formula & space group & system & theory & result \\
\hline
GaVC2 & R3m & (11-20) surface, 4.9 Å film & LDA & work function 4.38 eV \\
RuSn₂ & I4/mcm & As_Sn defect, As doping level: 6.25% & PBEsol & lattice constant a 6.308 Å; lattice constant c 5.710 Å; mean distance from the doped site to its 15 nearest neighbours 3.172 Å; change in volume per atom -1.154 % \\
B₃N₂P & Imm2 & (100) surface, 8.3 Å thin film & HSE06@PBE & electron affinity 3.86 eV \\
Ca₂N & R3̄m & (101̄1) surface, 9.1 Å thin film & PBEsol & surface energy 0.70 J/m² \\